formula; space group; case; method; remark; result
CuPt-ordered Ga₂PAs; No. 160; -; SevenNet-0+D3(BJ) (machine-learned potential); -; E_form -0.36 eV per atom
D03 Fe₃Ni; -; neutral Fe vacancy (next to 4 Fe and 4 Ni), 32-atom supercell, Fe-rich conditions; PET-OMat-S (machine-learned potential); -; formation energy E_f 1.50 eV
Mg4SO3; Pm-3m; -; GGA-PBEsol; -; "volumetric mass density 3.157 g/cm^3; average distance from each atom to its closest neighbor 2.267 angstrom; unit-cell parameter a 4.535 angstrom; average distance from O to its 6 nearest neighbors 2.267 angstrom; average distance from S to its 6 nearest neighbors 2.267 angstrom"
W; -; (001) surface slab, thickness: approx. 14 Å; GGA-PBE; -; electronic density of states near the Fermi level (within about 0.2 eV) 0.714 states/eV per atom
monoclinic TiBr₂Cl₂; No. 5; -; r2SCAN+D3(BJ); -; mixing energy relative to TiCl₄ and TiBr₄ in the C2/c structure 3.404 meV/atom
MgNiO2; R-3m; (11-20) surface, 7.5 Å film; GGA-PBE; -; surface energy per unit area 1.86 J m⁻²
trigonal AlBN₂; No. 156; Ge replacing Al, on 1 of 9 sublattice sites; r2SCAN meta-GGA; doubtful: it includes the strain energy of another functional's geometry; substitution energy E_sub 5.80 eV
monoclinic Hf₂TaNbC₄; No. 10; neutral Hf antisite on the Nb site, supercell size: 32 atoms; GGA-PBE; -; "average nearest-neighbor outward relaxation at the defect site 0.023 angstrom; maximum atomic displacement in the host lattice 0.025 angstrom"
GaAl3N3P; P3m1; Zn substituting for Al (site 3 of 3), 16.7% Zn; GGA-PBEsol; -; electronic density of states near the Fermi level (within about 0.4 eV) 0.091 states/eV per atom
YScInN3; P3m1; neutral In vacancy (site 2 of 2), 36-atom cell; GGA-PBEsol; -; "average nearest-neighbor outward relaxation at the defect site 0.122 angstrom; maximum atomic displacement in the host lattice 0.138 angstrom"
anti-NiAs-type NbN; -; (10-10) surface, 5.2 Å thin film; GGA-PBE; -; "average distance from each atom to its closest neighbor 2.132 angstrom; film thickness (nucleus to nucleus) 3.781 angstrom; shortest interatomic distance 2.116 angstrom"
hexagonal WMo₂C₃; No. 187; neutral H interstitial, 24 atoms per supercell, pure elements as reference; GGA-PBEsol; -; formation energy E_f 0.47 eV
B3 AlSb; -; neutral Sb antisite on the Al site, 54-atom supercell, Sb-rich conditions; PBE+D4; doubtful: it includes the strain energy of another functional's geometry; formation energy E_f 1.53 eV
L10 CoPt; No. 123; (110) surface, 9.4 Å thin film; GGA-PBEsol; -; "electronic density of states near the Fermi level (within about 0.2 eV) 1.374 states/eV per atom; degree of spin polarisation around EF -69.30 %; maximum local spin moment 1.978 μB"
orthorhombic MgZnO₂; No. 26; (010) surface, 5.6 Å thin film; PET-OMat-S+D3(BJ) (machine-learned potential); -; surface energy per unit area 1.47 J m⁻²
rhombohedral CsCaH₃; No. 166; neutral Cs vacancy, -1% biaxial strain in the (111) plane of the ordered structure, 45-atom supercell; GGA-PBE; doubtful; "total spin moment per cell 0.000 μB; maximum local spin moment 0.000 μB"
Ta₂NbN₃; -; (10-10) surface slab, with a thickness of about 9 Å, orientation given in the ordered crystal's own axes; GGA-PBEsol; -; electronic density of states near the Fermi level (within about 0.2 eV) 0.498 states/eV per atom
monoclinic GaTe; -; two-dimensional structure, 2-layer slab; HSE06@PBE; -; electron affinity 3.42 eV
InGaSe₂; -; Pb replacing In in a sheet, on 1 of 8 sublattice sites; HSE06@PBE; -; "calculated largest spacing between adjacent energy levels near the Fermi level 0.780 eV; calculated highest occupied to lowest unoccupied eigenvalue gap 0.728 eV; total spin moment per cell 1 μB; maximum local spin moment 0.140 μB"
rhombohedral InAlSb₂; No. 160; (11-20) surface, 4.5 Å thin film; GGA-PBEsol; doubtful: it includes the strain energy of another functional's geometry; surface energy per unit area 0.43 J m⁻²
CdAl2S2O2; Imma; -; DFT-LDA; doubtful: it includes the strain energy of another functional's geometry; mixing energy relative to CdAl₂O₄ and CdAl₂S₄ in the Fd-3m structure 203.0 meV/atom
tetragonal Ru₂ZnSi; No. 123; Fe replacing Ru, with 12.5% iron; GGA-PBEsol; -; "electronic density of states near the Fermi level (within about 0.4 eV) 0.722 states/eV per atom; degree of spin polarisation around EF -21.16 %; total spin moment per cell 2.808 μB; maximum local spin moment 2.078 μB"
rhombohedral Cd₅ZnSe₆; No. 146; Bi replacing Cd (site 2 of 3), on 1 of 10 sublattice sites; B3LYP; doubtful: the moment doesn't fit the electron count, so bands are partly filled on this k-mesh; "calculated largest spacing between adjacent energy levels near the Fermi level 1.800 eV; calculated highest occupied to lowest unoccupied eigenvalue gap 0.000 eV; total spin moment per cell 0.741 μB; maximum local spin moment 0.269 μB"
NbS2; -; neutral Nb vacancy in a sheet, 36-atom cell; r2SCAN+SOC; -; work function φ 6.25 eV